Simulation summary

Cu4Al(0001) surface (space group P-3m1), 20.3 Å thick film
functional: DFT-HSE06
DOS within ~0.2 eV of EF: 0.241 states/eV per atom

ScMnGe (space group P4/nmm), (100) surface, 9.5 Å film
functional: HSE03
DOS within ~0.2 eV of EF: 0.491 states/eV per atom
spin polarization ratio near the Fermi energy: -14.58 %
maximum local spin moment: 3.771 Bohr magnetons